DFT results

We ran rev-vdW-DF2 on a two-dimensional structure of CdMnCl₄ (C2/m, #12) (2-layer) and found that its cleaving energy is 0.21 J m⁻². When a two-dimensional structure of HfZrN₂Cl₂ (R3m, #160) (1-layer slab) is calculated with PBE+D3(BJ), the cleaving energy is 0.29 J m⁻². When a two-dimensional structure of Sb₂SSeTe (R3m, #160) (1-layer slab) is calculated with PBE+D3(BJ), the cleaving energy is 0.46 J m⁻². When a two-dimensional structure of TaMoS₄ (Cm, #8) (1-layer slab) is calculated with optB88-vdW, the cleaving energy is 0.48 J m⁻².